First-principles data

compound  symmetry  theory  result
SrTcO3  Pnma  r2SCAN  root-mean-square displacement of oxygen atoms along a at 298 K 0.088 angstrom; rms displacement u_rms of O along [010] at T = 298 K 0.086 angstrom; root-mean-square displacement of oxygen along the c axis at 298 K 0.084 angstrom
CdNaKO2  C2/c, no. 15  r2SCAN  root-mean-square displacement of potassium atoms along a at 298 K 0.193 angstrom; rms displacement u_rms of K along [010] at T = 298 K 0.188 angstrom; root-mean-square displacement of potassium along the c axis at 298 K 0.154 angstrom; root-mean-square displacement of sodium atoms along a at 298 K 0.113 angstrom; rms displacement u_rms of Na along [010] at T = 298 K 0.138 angstrom; root-mean-square displacement of sodium along the c axis at 298 K 0.121 angstrom
Co3W  Pmmn, no. 59  r2SCAN  root-mean-square displacement of tungsten atoms along a at 298 K 0.056 angstrom; rms displacement u_rms of W along [010] at T = 298 K 0.056 angstrom; root-mean-square displacement of tungsten along the c axis at 298 K 0.057 angstrom; root-mean-square displacement of cobalt atoms along a at 298 K 0.061 angstrom; rms displacement u_rms of Co along [010] at T = 298 K 0.061 angstrom; root-mean-square displacement of cobalt along the c axis at 298 K 0.060 angstrom
FeYBaO4  Pnma, no. 62  r²SCAN+U  root-mean-square displacement of iron atoms along a at 298 K 0.062 angstrom; rms displacement u_rms of Fe along [010] at T = 298 K 0.065 angstrom; root-mean-square displacement of iron along the c axis at 298 K 0.063 angstrom; root-mean-square displacement of oxygen atoms along a at 298 K 0.083 angstrom; rms displacement u_rms of O along [010] at T = 298 K 0.081 angstrom; root-mean-square displacement of oxygen along the c axis at 298 K 0.082 angstrom
PbLi2O3  C2/c, no. 15  r2SCAN  root-mean-square displacement of lithium atoms along a at 298 K 0.176 angstrom; rms displacement u_rms of Li along [010] at T = 298 K 0.135 angstrom; root-mean-square displacement of lithium along the c axis at 298 K 0.212 angstrom; root-mean-square displacement of lead atoms along a at 298 K 0.082 angstrom; rms displacement u_rms of Pb along [010] at T = 298 K 0.070 angstrom; root-mean-square displacement of lead along the c axis at 298 K 0.070 angstrom
InGa2N3  Cc  r2SCAN  root-mean-square displacement of nitrogen atoms along a at 298 K 0.067 angstrom; rms displacement u_rms of N along [010] at T = 298 K 0.067 angstrom; root-mean-square displacement of nitrogen along the c axis at 298 K 0.069 angstrom
TaZn2  P63/mmc  r2SCAN  root-mean-square displacement of tantalum along the c axis at 298 K 0.057 angstrom; 298 K rms displacement ⟨u_⊥c²⟩^(1/2) of tantalum atoms 0.058 angstrom; root-mean-square displacement of zinc along the c axis at 298 K 0.072 angstrom; 298 K rms displacement ⟨u_⊥c²⟩^(1/2) of zinc atoms 0.071 angstrom
Bi2(SeO3)2(SeO4)  C2/c  r2SCAN  root-mean-square displacement of bismuth atoms along a at 298 K 0.133 angstrom; rms displacement u_rms of Bi along [010] at T = 298 K 0.114 angstrom; root-mean-square displacement of bismuth along the c axis at 298 K 0.104 angstrom; root-mean-square displacement of selenium atoms along a at 298 K 0.113 angstrom; rms displacement u_rms of Se along [010] at T = 298 K 0.116 angstrom; root-mean-square displacement of selenium along the c axis at 298 K 0.106 angstrom
BeCdS2  Pmc21, no. 26  r2SCAN  root-mean-square displacement of sulfur atoms along a at 298 K 0.094 angstrom; rms displacement u_rms of S along [010] at T = 298 K 0.088 angstrom; root-mean-square displacement of sulfur along the c axis at 298 K 0.088 angstrom
PtCa2O4  Pbam, no. 55  r2SCAN  root-mean-square displacement of calcium atoms along a at 298 K 0.073 angstrom; rms displacement u_rms of Ca along [010] at T = 298 K 0.089 angstrom; root-mean-square displacement of calcium along the c axis at 298 K 0.066 angstrom; root-mean-square displacement of platinum atoms along a at 298 K 0.058 angstrom; rms displacement u_rms of Pt along [010] at T = 298 K 0.057 angstrom; root-mean-square displacement of platinum along the c axis at 298 K 0.048 angstrom
Sr6Ga2RuO12  C2/m  r2SCAN  root-mean-square displacement of ruthenium atoms along a at 298 K 0.054 angstrom; rms displacement u_rms of Ru along [010] at T = 298 K 0.055 angstrom; root-mean-square displacement of ruthenium along the c axis at 298 K 0.063 angstrom; root-mean-square displacement of oxygen atoms along a at 298 K 0.093 angstrom; rms displacement u_rms of O along [010] at T = 298 K 0.093 angstrom; root-mean-square displacement of oxygen along the c axis at 298 K 0.087 angstrom
TlZr2C  P63/mmc, no. 194  r2SCAN  root-mean-square displacement of zirconium along the c axis at 298 K 0.058 angstrom; 298 K rms displacement ⟨u_⊥c²⟩^(1/2) of zirconium atoms 0.059 angstrom; root-mean-square displacement of thallium along the c axis at 298 K 0.069 angstrom; 298 K rms displacement ⟨u_⊥c²⟩^(1/2) of thallium atoms 0.096 angstrom; root-mean-square displacement of carbon along the c axis at 298 K 0.073 angstrom; 298 K rms displacement ⟨u_⊥c²⟩^(1/2) of carbon atoms 0.065 angstrom
MgNi2P  Pnma  r2SCAN  root-mean-square displacement of phosphorus atoms along a at 298 K 0.067 angstrom; rms displacement u_rms of P along [010] at T = 298 K 0.067 angstrom; root-mean-square displacement of phosphorus along the c axis at 298 K 0.071 angstrom
Ga3Ca3SbSi2O14  P321, no. 150  r2SCAN  root-mean-square displacement of calcium along the c axis at 298 K 0.097 angstrom; 298 K rms displacement ⟨u_⊥c²⟩^(1/2) of calcium atoms 0.136 angstrom; root-mean-square displacement of gallium along the c axis at 298 K 0.075 angstrom; 298 K rms displacement ⟨u_⊥c²⟩^(1/2) of gallium atoms 0.082 angstrom; root-mean-square displacement of antimony along the c axis at 298 K 0.062 angstrom; 298 K rms displacement ⟨u_⊥c²⟩^(1/2) of antimony atoms 0.072 angstrom
AgYS2  P3m1, no. 156  r2SCAN  root-mean-square displacement of silver along the c axis at 298 K 0.118 angstrom; 298 K rms displacement ⟨u_⊥c²⟩^(1/2) of silver atoms 0.201 angstrom; root-mean-square displacement of yttrium along the c axis at 298 K 0.122 angstrom; 298 K rms displacement ⟨u_⊥c²⟩^(1/2) of yttrium atoms 0.093 angstrom; root-mean-square displacement of sulfur along the c axis at 298 K 0.104 angstrom; 298 K rms displacement ⟨u_⊥c²⟩^(1/2) of sulfur atoms 0.104 angstrom
NiNb4P  P4/mcc, no. 124  r2SCAN  root-mean-square displacement of niobium along the c axis at 298 K 0.065 angstrom; 298 K rms displacement ⟨u_⊥c²⟩^(1/2) of niobium atoms 0.061 angstrom; root-mean-square displacement of nickel along the c axis at 298 K 0.058 angstrom; 298 K rms displacement ⟨u_⊥c²⟩^(1/2) of nickel atoms 0.062 angstrom; root-mean-square displacement of phosphorus along the c axis at 298 K 0.066 angstrom; 298 K rms displacement ⟨u_⊥c²⟩^(1/2) of phosphorus atoms 0.064 angstrom